formula, case, method, remark, nearest-neighbour C_ads–Al_surf distance [Å], nearest-neighbour C_ads–Sc_surf distance [Å], nearest-neighbour H_ads–Sc_surf distance [Å], longest C–H bond in the adsorbed species [Å], r(C–C) within the adsorbate [Å]
CH2CH adsorbed on Al/Sc-terminated Al3Sc(111) precovered with 13.8 N per nm², 1.16 nm² cell, rev-vdW-DF2, "the surface itself rearranges; the layer rearranges into a higher form than its reference, and a lower one may exist; the layer has a lower arrangement that the search missed; the layer is metastable", 2.02, 2.39, 2.25, 1.12, 1.55